First-principles data

AMSET (on HSE06's bands) predicts that monoclinic Ba3Si4P6 (No. 11) has a mobility of electrons in the photodiode of 29.6 cm²/(V s) and a mobility of holes in the photodiode of 24.0 cm²/(V s).
AMSET (on r2SCAN's bands) predicts that wolframite-type magnesium tungsten oxide (No. 13) has a mobility of electrons in the photodiode of 6.2 cm²/(V s) and a mobility of holes in the photodiode of 6.2 cm²/(V s).
AMSET (on r2SCAN's bands) predicts that triclinic aluminium vanadate (No. 2) has a mobility of electrons in the photodiode of 1.2 cm²/(V s) and a mobility of holes in the photodiode of 6.8 cm²/(V s).
AMSET (on r2SCAN's bands) predicts that CsPbBr3 (Pnma) has a mobility of electrons in the photodiode of 4.0 cm²/(V s) and a mobility of holes in the photodiode of 1.0 cm²/(V s).
AMSET (on r2SCAN's bands) predicts that ilmenite-type calcium tin oxide has a mobility of electrons in the photodiode of 116.4 cm²/(V s) and a mobility of holes in the photodiode of 4.6 cm²/(V s).
AMSET (on r2SCAN's bands) predicts that Na2Si2S5 (Cmcm) (wavelength: 355, thickness: 2000, diameter: 80, bias: 5, gap: HSE06, bands: semilocal, hole mobility: 0.8) (remark: with an input set by hand) has a mobility of electrons in the photodiode of 4.6 cm²/(V s).
AMSET (on r2SCAN's bands) predicts that orthorhombic barium yttrium copper selenide (BaYCuSe3) (No. 63) has a mobility of electrons in the photodiode of 21.3 cm²/(V s) and a mobility of holes in the photodiode of 16.1 cm²/(V s).
AMSET (on r2SCAN's bands) predicts that monoclinic tin molybdenum oxide (Sn3MoO6) (No. 15) has a mobility of electrons in the photodiode of 5.3 cm²/(V s) and a mobility of holes in the photodiode of 1.6 cm²/(V s).
AMSET (on r2SCAN's bands) gives monoclinic GeSi2O6 (No. 15) a mobility of electrons in the photodiode of 72.0 cm²/(V s) and a mobility of holes in the photodiode of 4.7 cm²/(V s).
AMSET (on HSE06's bands) predicts that tetragonal Ga4GeSb2Te (No. 121) has a mobility of electrons in the photodiode of 5229.0 cm²/(V s) and a mobility of holes in the photodiode of 494.8 cm²/(V s).
AMSET (on r2SCAN's bands) predicts that monoclinic Bi3SbS6 (No. 11) (wavelength: 355, thickness: 2000, diameter: 50, bias: 3, gap: HSE06, bands: semilocal) has a mobility of electrons in the photodiode of 25.6 cm²/(V s) and a mobility of holes in the photodiode of 7.4 cm²/(V s).
AMSET (on r2SCAN's bands) predicts that orthorhombic calcium orthostannate (No. 55) (wavelength: 193, thickness: 2000, diameter: 50, bias: 3, gap: HSE06, bands: semilocal, shift: 1.24) (remark: with an input set by hand) has a mobility of electrons in the photodiode of 99.6 cm²/(V s) and a mobility of holes in the photodiode of 3.7 cm²/(V s).
AMSET (on r2SCAN's bands) predicts that LaTeCl (Pnma) has a mobility of electrons in the photodiode of 32.2 cm²/(V s) and a mobility of holes in the photodiode of 16.3 cm²/(V s).
AMSET (on HSE06's bands) predicts that tetragonal copper mercury aluminum sulfide (CuHg2AlS4) (No. 82) has a mobility of electrons in the photodiode of 176.0 cm²/(V s) and a mobility of holes in the photodiode of 11.4 cm²/(V s).
AMSET (on r2SCAN's bands) predicts that orthorhombic lead(II,IV) oxide (No. 55) has a mobility of electrons in the photodiode of 29.4 cm²/(V s) and a mobility of holes in the photodiode of 32.4 cm²/(V s).
AMSET (on r2SCAN's bands) predicts that rock-salt NaBr (Fm-3m) has a mobility of electrons in the photodiode of 26.1 cm²/(V s) and a mobility of holes in the photodiode of 2.0 cm²/(V s).
AMSET (on r2SCAN's bands) gives orthorhombic magnesium silicon nitride (wavelength: 248, thickness: 2000, diameter: 80, bias: 5, gap: HSE06, bands: semilocal, hole mobility: 5) (remark: with an input set by hand) a mobility of electrons in the photodiode of 343.2 cm²/(V s).
AMSET (on HSE06's bands) predicts that monoclinic Ga2ZnTeSe3 (No. 10) has a mobility of electrons in the photodiode of 28.0 cm²/(V s) and a mobility of holes in the photodiode of 65.2 cm²/(V s).
AMSET (on r2SCAN's bands) gives monoclinic thallium niobium chloride (Tl2Nb3Cl9) (No. 12) a mobility of electrons in the photodiode of 0.1 cm²/(V s) and a mobility of holes in the photodiode of 0.8 cm²/(V s).
AMSET (on r2SCAN's bands) predicts that orthorhombic LaSeI (No. 59) (wavelength: 193, thickness: 2000, diameter: 50, bias: 3, gap: HSE06, bands: semilocal) has a mobility of electrons in the photodiode of 1.2 cm²/(V s) and a mobility of holes in the photodiode of 11.4 cm²/(V s).
AMSET (on HSE06's bands) gives Ba3Ca3Sb2N2 (P63/mmc) a mobility of electrons in the photodiode of 26.3 cm²/(V s) and a mobility of holes in the photodiode of 56.2 cm²/(V s).
a device simulation on DFT inputs predicts that trigonal barium tetragermanate (No. 150) (wavelength: 193, thickness: 2000, diameter: 50, bias: 3, gap: HSE06, bands: semilocal, electron mobility: 66) (remark: with an input set by hand) has a mobility of electrons in the photodiode of 66.0 cm²/(V s).
AMSET (on r2SCAN's bands) gives orthorhombic zinc molybdenum nitride (Zn3MoN4) (No. 31) (wavelength: 355, thickness: 2000, diameter: 50, bias: 3, gap: HSE06, bands: semilocal, shift: -0.79) (remark: with an input set by hand) a mobility of electrons in the photodiode of 18.9 cm²/(V s).
AMSET (on r2SCAN's bands) gives orthorhombic silver bismuth oxide (Ag2BiO3) (No. 34) a mobility of electrons in the photodiode of 3.0 cm²/(V s) and a mobility of holes in the photodiode of 14.3 cm²/(V s).
AMSET (on r2SCAN's bands) predicts that Hg3MoO6 (P-1) has a mobility of electrons in the photodiode of 11.7 cm²/(V s) and a mobility of holes in the photodiode of 1.7 cm²/(V s).
AMSET (on r2SCAN's bands) predicts that monoclinic AlInSeS2 (No. 9) (wavelength: 193, thickness: 2000, diameter: 80, bias: 5, gap: HSE06, bands: semilocal) has a mobility of electrons in the photodiode of 59.0 cm²/(V s) and a mobility of holes in the photodiode of 2.6 cm²/(V s).
AMSET (on r2SCAN's bands) gives tetragonal silver orthosilicate (No. 86) a mobility of electrons in the photodiode of 17.3 cm²/(V s) and a mobility of holes in the photodiode of 9.4 cm²/(V s).
AMSET (on r2SCAN's bands) predicts that monoclinic Sn4SiS6 (No. 9) has a mobility of electrons in the photodiode of 19.1 cm²/(V s) and a mobility of holes in the photodiode of 2.1 cm²/(V s).
AMSET (on r2SCAN's bands) predicts that Ba4PtO6 (R-3c) has a mobility of electrons in the photodiode of 2.9 cm²/(V s) and a mobility of holes in the photodiode of 1.9 cm²/(V s).
AMSET (on HSE06's bands) gives monoclinic strontium tin sulfide (SrSn3S4) (No. 6) a mobility of electrons in the photodiode of 114.1 cm²/(V s) and a mobility of holes in the photodiode of 75.8 cm²/(V s).
AMSET (on r2SCAN's bands) gives monoclinic lanthanum gallium telluride (LaGaTe2) (No. 11) a mobility of electrons in the photodiode of 58.0 cm²/(V s) and a mobility of holes in the photodiode of 94.1 cm²/(V s).
AMSET (on r2SCAN's bands) gives orthorhombic GeBrF (No. 62) (wavelength: 200, thickness: 2000, diameter: 50, bias: 3, gap: HSE06, bands: semilocal) a mobility of electrons in the photodiode of 7.7 cm²/(V s) and a mobility of holes in the photodiode of 2.7 cm²/(V s).